Computed values

| Formula | Case | Method | Remark | Result |
|---|---|---|---|---|
| amorphous Si₃N₄ surface with 4.3 NH₂ nm⁻² and 4.3 NH nm⁻² | reaction N-H* + Hf(MeCp)2Me(OMe) → N-Hf(MeCp)2Me* + MeOH (Hf(MeCp)2Me(OMe) = methoxo(methyl)bis(methylcyclopentadienyl)hafnium) at a full inhibitor layer of acetic acid (bound by AcOH + NH2* → C2H3O2* + NH3; 4.3 per nm²), cell footprint 1.16 nm² | rev-vdW-DF2//r2SCAN+rVV10 | not checked against measurements; a spectator ligand has slipped on or left its metal; its edge-sharing tetrahedra may be unusually reactive; one patch of a glass that a learned potential made; the slab has a lower form | ETS relative to the separated reactants 1.77 eV; Ea from the adsorbed state 2.51 eV; shift of the transition-state energy by the inhibitor, inhibited less uninhibited surface, each at its best site 1.70 eV; reaction energy to the adsorbed products, relative to the separated reactants 1.41 eV; ΔE_rxn (separated reactants → separated products) 2.12 eV |
| Si-H-terminated α-cristobalite SiO₂(101) (4.9 groups/nm²) | reaction Si-H* + MoCl5 → Si-Cl* + MoHCl4, cell footprint 1.63 nm² | HSE06-D3(BJ)//r2SCAN+rVV10 with a ωB97M-V cluster correction | r2SCAN+rVV10 missed its lab check on barriers | ETS relative to the separated reactants 0.18 eV |